Within GGA-PBEsol, VSe2 (vanadium(IV) selenide) (Pbca, no. 61) is found to have a density of states within about 0.4 eV of the Fermi level of 0.650 states/eV per atom, a spin polarisation near the Fermi level of 61.94 % and a largest spin moment on one atom of 1.213 μB.
Within WC, CrNbHfN3 (Imm2, no. 44) is found to have a density of states within about 0.4 eV of the Fermi level of 0.488 states/eV per atom, a spin polarisation near the Fermi level of 21.41 % and a largest spin moment on one atom of 2.446 μB.
Within r²SCAN, ZrNbGe (I4/mmm, no. 139) is found to have a density of states within about 0.4 eV of the Fermi level of 0.509 states/eV per atom and a highest zone-centre vibration of the computed cell of 288.7 cm⁻¹.
Within DFT-LDA, Ca2PdZn2 (C2/m, no. 12) is found to have a density of states within about 0.4 eV of the Fermi level of 0.531 states/eV per atom.
Ca4MgCdPd4 (C2/m, no. 12) was studied in r²SCAN, where its density of states within about 0.4 eV of the Fermi level equals 0.411 states/eV per atom, its highest zone-centre vibration of the computed cell equals 284.2 cm⁻¹ and its energy of mixing from Ca2MgPd2 and Ca2CdPd2 in the Immm structure equals 0.252 meV/atom.
Within GGA-PBEsol, MgAl3 (Fmmm) is found to have a density of states within about 0.4 eV of the Fermi level of 0.390 states/eV per atom and a highest zone-centre vibration of the computed cell of 322.7 cm⁻¹.
Within HSE, Ca3Mg3La4 (P2/m) (remark: doubtful: the cells may differ in a second way, such as a distortion that only some of them made, so their differences needn't come from the stated change) is found to have a density of states within about 0.4 eV of the Fermi level of 0.964 states/eV per atom.
Within GGA-PBEsol, HfGe (P21/m, no. 11) is found to have a density of states within about 0.4 eV of the Fermi level of 0.343 states/eV per atom and a highest zone-centre vibration of the computed cell of 252.0 cm⁻¹.
Mn2NiPt9 (P-3m1, no. 164) was studied in optB86b-vdW, where its density of states within about 0.4 eV of the Fermi level equals 1.092 states/eV per atom, its spin polarisation near the Fermi level equals 1.81 % and its largest spin moment on one atom equals 3.632 μB.
Ge5C (P-6m2, no. 187) was studied in r²SCAN, where its density of states within about 0.4 eV of the Fermi level equals 0.115 states/eV per atom.
Ti3Te2 (I4/mmm) was studied in BEEF-vdW, where its density of states within about 0.4 eV of the Fermi level equals 0.925 states/eV per atom.
YCo2Ni2Sn (Cmmm, no. 65) was studied in HSE, where its density of states within about 0.4 eV of the Fermi level equals 0.428 states/eV per atom, its spin polarisation near the Fermi level equals -13.52 %, its highest zone-centre vibration of the computed cell equals 288.8 cm⁻¹, its largest spin moment on one atom equals 2.020 μB and its energy of mixing from YNi4Sn and YCo4Sn in the Cmmm structure equals -0.846 meV/atom.
Within rVV10, ZrTi2SnS8 (P2/m) (+0.75% biaxial strain in the (001) plane) is found to have a density of states within about 0.4 eV of the Fermi level of 0.172 states/eV per atom, an energy relative to the unstrained cell of 1.095 meV/atom and a mean in-plane stress, positive in tension of 1.030 GPa.
Yb2AgPtSb2 (P-4m2, no. 115) was studied in rMS-RPBEl (remark: doubtful), where its density of states within about 0.4 eV of the Fermi level equals 0.419 states/eV per atom.
Ba2Zn3 (C2/m, no. 12) was studied in HSE, where its density of states within about 0.4 eV of the Fermi level equals 0.599 states/eV per atom.
HfNi2B2 (Fmmm, no. 69) was studied in OFR2, where its density of states within about 0.4 eV of the Fermi level equals 0.534 states/eV per atom.